{"formula": "CdSiN2", "sg": "No. 160", "xc": "PBE", "heat of formation [eV/atom]": -0.04}
{"formula": "HfSeTe", "case": "sheet", "xc": "PET-OMat-S (machine-learned potential)", "heat of formation [eV/atom]": -1.08}
{"formula": "ordered InP0.5As0.5", "sg": "No. 31", "xc": "PBEsol", "heat of formation [eV/atom]": -0.19}
{"formula": "Hf2P2S", "sg": "P-3m1", "xc": "PET-OMAD-S+D3(BJ) (machine-learned potential)", "remark": "doubtful: it relaxed to a cell whose proportions differ from the given one's by over 8%", "heat of formation [eV/atom]": -0.97}
{"formula": "YScB2N4", "sg": "No. 123", "xc": "PET-OMAD-S (machine-learned potential)", "heat of formation [eV/atom]": 0.04}
{"formula": "LaMnZn2", "sg": "P4/mmm", "case": "spins ferromagnetic", "xc": "PBE", "heat of formation [eV/atom]": -0.04}
{"formula": "rock-salt zirconium(IV) carbide", "sg": "No. 225", "xc": "PBE", "heat of formation [eV/atom]": -0.93, "measured": "formation enthalpy -48.5 kcal/mol (298 K)"}
{"formula": "Ga5AlN6", "sg": "P3m1", "xc": "PBEsol", "remark": "doubtful: it includes the strain energy of another functional's geometry", "heat of formation [eV/atom]": -0.89}
{"formula": "CdCl2-type nickelous iodide", "xc": "LDA", "remark": "not the ground state", "heat of formation [eV/atom]": -0.39, "measured": "formation enthalpy -86 kJ/mol (hexagonal)"}
{"formula": "SnCO4", "sg": "No. 125", "xc": "LDA", "remark": "doubtful: it includes the strain energy of another functional's geometry", "heat of formation [eV/atom]": -1.32}
{"formula": "Ru4C3Si", "sg": "No. 146", "xc": "PBEsol", "heat of formation [eV/atom]": 0.40}
{"formula": "In4BP3Sb2", "sg": "No. 8", "xc": "PET-OMat-S+D3(BJ) (machine-learned potential)", "heat of formation [eV/atom]": 0.07}
{"formula": "KRbCd2O3", "sg": "No. 166", "xc": "LDA", "heat of formation [eV/atom]": -0.89}
{"formula": "In2AlAs3", "sg": "No. 21", "xc": "PBE", "remark": "doubtful: it includes the strain energy of another functional's geometry", "heat of formation [eV/atom]": -0.30}
{"formula": "IrPdNiSi6", "sg": "No. 44", "xc": "PBEsol", "heat of formation [eV/atom]": -0.46}
{"formula": "ordered InP0.75As0.25", "sg": "No. 25", "xc": "r2SCAN", "heat of formation [eV/atom]": -0.37}
{"formula": "Al2Ga3N3Sb2", "sg": "R3m", "xc": "PET-OMAD-S (machine-learned potential)", "remark": "doubtful: it includes the strain energy of another functional's geometry", "heat of formation [eV/atom]": -0.22}
{"formula": "ordered Zr0.25Ti0.75Si2", "sg": "No. 8", "xc": "RPBE", "remark": "doubtful: it includes the strain energy of another functional's geometry", "heat of formation [eV/atom]": -0.51}
{"formula": "2H-tungsten(IV) telluride", "xc": "r²SCAN+rVV10", "heat of formation [eV/atom]": -0.08, "measured": "WTe2 (Pmn21): formation enthalpy -38 kJ/mol (single crystal, 298.15 K, fluorine combustion calorimetry)"}
{"formula": "CdSnSeTe", "sg": "No. 25", "xc": "PBE+D3(BJ)", "heat of formation [eV/atom]": -0.39}
{"formula": "HfTa", "sg": "No. 141", "xc": "MACE-MPA-0 (machine-learned potential)", "remark": "doubtful: it relaxed to a cell whose proportions differ from the given one's by over 8%", "heat of formation [eV/atom]": 0.14}
{"formula": "NbWSi4", "sg": "C2/m", "xc": "LDA", "heat of formation [eV/atom]": -0.50}
{"formula": "SnGeO3", "sg": "No. 8", "xc": "PBEsol+D3(BJ)", "remark": "doubtful: it includes the strain energy of another functional's geometry", "heat of formation [eV/atom]": -1.44}
{"formula": "Ba2SbTaO6", "sg": "No. 123", "xc": "r2SCAN", "heat of formation [eV/atom]": -2.71}